## IGZO (InGaZnO4) [P2/m], zinc-on-gallium antisite, Ga and Zn ordered in rows, charge 0, spin 1/2, about Cs symmetry, nucleus: Ga with 5 O at 1.88 to 2.00 Å, 1.94 Å from the atom with the most spin
PBEsol on HSE06 geometries results
remark: the isotropic part lacks core polarization
isotropic ⁶⁹Ga hyperfine coupling a: -45.0 MHz
axial ⁶⁹Ga hyperfine coupling b (A∥ = a + 2b): 0.05 MHz

## amorphous InZnO_x (In/Zn = 1/3), Zn atom (bonded to 4 O; 3.97 Å from the defect) at interstitial H (charge -1; as H on metal; nearest metals Zn at 1.7 Å, Zn at 1.7 Å, Zn at 2.9 Å, In at 2.9 Å and Zn at 3.1 Å)
LAK on r²SCAN geometries results
remark: such values missed their lab check; a learned potential made the glass; usually not the lowest form at this charge
quadrupole coupling C_Q of ⁶⁷Zn: 32.0 MHz

## H-terminated Si(100)-(2×1), one H per surface dimer atom, acetic acid adsorbed, 1.18 nm² of surface per supercell
optB88-vdW//r²SCAN+rVV10 results
remark: not checked against measurements
molecular adsorption energy (negative if bound): -0.42 eV

## zinc-blende SiGe [F-43m], vacancy of Ge next to interstitial F, an ordered alloy, charge -2, spin 1/2, about Cs symmetry, nucleus: Si with 4 Ge at 2.41 to 2.45 Å, 2.45 Å from the atom with the most spin, mean of 2 alike
HSE06 results
net spin on the atom (in its Voronoi cell): 0.060 electrons
net s spin on the atom (in its PAW sphere): 0.005 electrons
net p spin on the atom (in its PAW sphere): 0.017 electrons
net d spin on the atom (in its PAW sphere): 0.002 electrons

## V_O–S complex near the a-SiO2/a-InGaZnO4 interface, model 2, at a depth of 0.5 Å in amorphous InGaZnO4 from interface 2
r2SCAN results
remark: one site in one model; the defect moves or rebonds away from this site; a lower structure may be missing; not checked against measurements
binding energy (positive if bound) relative to a free S atom (Fermi level at the VBM of amorphous InGaZnO4): 0.08 eV
binding energy (positive if bound) relative to a free S atom (Fermi level at mid-gap of amorphous InGaZnO4): 1.59 eV
binding energy (positive if bound) relative to a free S atom (Fermi level at the CBM of amorphous InGaZnO4): 3.10 eV

## amorphous InGaZnO_x (In/Ga/Zn molar ratio 5/1/6), O atom (neighbours Zn at 1.87 Å (which has 4 O), In at 2.03 Å (5 O), In at 2.14 Å (6 O); 2.9 Å from the defect) at an O vacancy (charge +2; the missing O was bonded to 2 In and 1 Ga; nearest metals In at 2.2 Å, Ga at 2.5 Å, Zn at 3.2 Å, Zn at 3.3 Å and In at 3.3 Å), 1 eV smearing, energy calibration from the experimental ZnO peak position
r²SCAN with half a core hole results
remark: such values missed their lab check; a learned potential made the glass; includes a lasting rearrangement of the glass
onset of the O K-edge absorption (where the cross-section reaches 0.25 Mb): 531.32 eV
centroid of the O K-edge absorption (over 528 to 548 eV): 538.75 eV
peak energy of the O K-edge absorption (1st of 3 peaks): 533.8 eV
peak energy of the O K-edge absorption (2nd of 3 peaks): 540.4 eV
peak energy of the O K-edge absorption (3rd of 3 peaks): 546.4 eV

## gaseous AlCl(OSiH3)⁻, singlet, anion of: chloro(siloxo)aluminium
ωB97X-D3(BJ) results
Al-Cl distance: 2.318 Å
Al-O distance: 1.781 Å
Cl-Al-O angle: 96 degrees

## the reaction MoO(OH)Br2* + H* → MoOBr2* + H2O* on Si-terminated Mo3Si(110)
r²SCAN+rVV10//rev-vdW-DF2 results
remark: this method puts whole depositions too far uphill
reaction energy (each species adsorbed separately): 0.31 eV